1. wurtzite AlN (P6_3mc, hexagonal), Si-Y pair (Si_Al–Y_Al), charge 0, spin 1/2, about C1 symmetry, nucleus: Al with 4 N at 1.86 to 1.96 Å, 2.97 Å from the atom with the most spin: DD-PBE0 on HSE06 geometries ²⁷Al quadrupolar coupling constant 3.87 MHz, Voronoi spin population of the atom 0.111 electrons